DFT results

r²SCAN predicts that Hg2GeF8 (space group C2/m) has a mh* (∥ c) of 0.96 m0.
r²SCAN gives SrPuGe (space group P4/nmm) an interband imaginary permittivity ε″ at 0.5 eV of 22, an interband imaginary permittivity ε″ at 0.75 eV of 20, an interband imaginary permittivity ε″ at 1 eV of 14, an interband imaginary permittivity ε″ at 1.25 eV of 11, an interband imaginary permittivity ε″ at 1.5 eV of 11 and an interband imaginary permittivity ε″ at 2 eV of 9.9.
r2SCAN+U gives MnMoO3(SeO3)·H2O (space group P-1) a mean atoms-in-molecules (AIM) basin volume for Mn of 10.0 Å^3, a mean atoms-in-molecules (AIM) basin volume for Mo of 9.2 Å^3, a mean atoms-in-molecules (AIM) basin volume for H of 1.7 Å^3, a mean atoms-in-molecules (AIM) basin volume for Se of 15.5 Å^3 and a mean atoms-in-molecules (AIM) basin volume for O of 15.0 Å^3.
r²SCAN gives SrCuGa (space group P213) a bulk elastic modulus of 52 GPa.
r²SCAN gives Ca5TaN5 (space group Pbcm) a mean net atomic charge of Ca from Bader analysis of 1.44 e, a mean net atomic charge of Ta from Bader analysis of 2.26 e and a mean net atomic charge of N from Bader analysis of -1.89 e.
r²SCAN gives Ba6Sr2RhAu (space group Fm-3m) an orbital-resolved DOS at EF for Ba 5d (eV⁻¹ per Ba atom) of 0.69, an orbital-resolved DOS at EF for Sr 4d (eV⁻¹ per Sr atom) of 0.90, an orbital-resolved DOS at EF for Rh 4d (eV⁻¹ per Rh atom) of 0.084 and an orbital-resolved DOS at EF for Au 5d (eV⁻¹ per Au atom) of 0.016.
r²SCAN gives Mg3TaPd12 (space group P4/mmm) a mean net atomic charge of Mg from Bader analysis of 1.61 e, a mean net atomic charge of Ta from Bader analysis of 1.65 e and a mean net atomic charge of Pd from Bader analysis of -0.54 e.
r²SCAN gives SrZr3N4 (space group P63/mmc) a (ρλ)_max (worst transport axis) of 27.1 ×10⁻¹⁶ Ω m².
r²SCAN predicts that La6PtZn5 (space group Cmmm) has a bulk elastic modulus of 56 GPa.
r²SCAN predicts that ZrPd12Al3 (space group P4/mmm) has an interband imaginary permittivity ε″ at 3 eV of 13 and an interband imaginary permittivity ε″ at 5 eV of 6.6.
r²SCAN gives Zr2ZnN (space group R-3m) a G-modulus of 74.5 GPa, an elastic modulus of 189 GPa, a Poisson's coefficient ν of 0.27, a D_calc of 6.76 g/cm3, a bulk modulus B of 135 GPa and an A^U of 1.8.
r²SCAN gives Y4ZnAl3 (space group P4/mmm) a ħω_p of 3.40 eV, a Fermi velocity vF (rms) of 4.94 ×10⁵ m/s, a ρ0λ product of 22.4 ×10⁻¹⁶ Ω m², a lowest free-carrier plasma energy of 2.99 eV, a ħω_p (max) of 3.59 eV and a resistivity × MFP along the best axis of 20.4 ×10⁻¹⁶ Ω m².
r²SCAN predicts that CaAgGa2Al2 (space group P-3m1) has a ħω_p of 5.30 eV, a Fermi velocity vF (rms) of 8.56 ×10⁵ m/s, a ρ0λ product of 15.6 ×10⁻¹⁶ Ω m², a lowest free-carrier plasma energy of 4.83 eV, a ħω_p (max) of 6.13 eV and a resistivity × MFP along the best axis of 12.3 ×10⁻¹⁶ Ω m².
r²SCAN gives Sr2Fe2P2N (space group C2/m) a band gap pressure coefficient of -37.9 meV/GPa, a theoretical volume deformation potential of the band gap aV of 2.59 eV, a theoretical direct-gap volume deformation potential aV of 2.52 eV, a logarithmic derivative of the magnetic moment with respect to volume of 0.61 and a bulk modulus B of 68.4 GPa.
r²SCAN gives MnNiCu2 (space group I4/mmm) an interband imaginary permittivity ε″ at 0.5 eV of 14, an interband imaginary permittivity ε″ at 0.75 eV of 17, an interband imaginary permittivity ε″ at 1 eV of 14, an interband imaginary permittivity ε″ at 1.25 eV of 21, an interband imaginary permittivity ε″ at 1.5 eV of 20 and an interband imaginary permittivity ε″ at 2 eV of 22.
r²SCAN gives Sc2Pt2GaAl3 (space group Cm) a distance between the nearest platinum and aluminum atoms of 2.50 Å, a distance between the nearest platinum and gallium atoms of 2.57 Å and a distance between the nearest scandium and platinum atoms of 2.74 Å.
r²SCAN predicts that Ta2Ru5SnB2 (space group P4/mbm) has a real part of the dielectric function at 633 nm of 19 and an imaginary part of the relative permittivity at 633 nm of 25.
r2SCAN+rVV10 predicts that GaBr (space group C2/m) has a mean net atomic charge of Ga from Bader analysis of 0.55 e and a mean net atomic charge of Br from Bader analysis of -0.55 e.
r²SCAN predicts that NaNb3Cl8 (space group R-3m) has a DOS effective mass md* of the conduction band of 19 m0, a Nc at 300 K of 2.1e+21 per cm³, a splitting between the lowest CB and the next like-spin CB of 0.04 eV, a valence-band hole effective mass of 4.6 m0, a hole density-of-states effective mass of 3.4 m0 and an effective DOS Nv (T = 300 K) of 1.6e+20 per cm³.
r²SCAN gives ScP5 (space group P21/m) a r2SCAN-calculated gap in the absence of spin-orbit effects of 0.44 eV.
r²SCAN gives CaAu8Zn2 (space group C2/m) a mean atoms-in-molecules (AIM) basin volume for Ca of 11.8 Å^3, a mean atoms-in-molecules (AIM) basin volume for Au of 20.1 Å^3 and a mean atoms-in-molecules (AIM) basin volume for Zn of 11.2 Å^3.
r2SCAN+rVV10 gives C11H13BrN2O2 (space group P21) a mean atoms-in-molecules (AIM) basin volume for C of 9.5 Å^3, a mean atoms-in-molecules (AIM) basin volume for H of 4.9 Å^3, a mean atoms-in-molecules (AIM) basin volume for O of 18.1 Å^3, a mean atoms-in-molecules (AIM) basin volume for N of 13.2 Å^3 and a mean atoms-in-molecules (AIM) basin volume for Br of 43.2 Å^3.
r²SCAN predicts that Zr3Co8Ni (space group R3m) has an orbital-resolved DOS at EF for Zr 4d (eV⁻¹ per Zr atom) of 0.66, an orbital-resolved DOS at EF for Co 3d (eV⁻¹ per Co atom) of 0.86 and an orbital-resolved DOS at EF for Ni 3d (eV⁻¹ per Ni atom) of 0.90.
r2SCAN+U gives Zn2FeIrO6 (space group P21/c) an elastic modulus c11 of 318 GPa, an elastic modulus c12 of 158 GPa, an elastic modulus c13 of 130 GPa, an elastic modulus c22 of 372 GPa, an elastic modulus c23 of 142 GPa and an elastic modulus c33 of 291 GPa.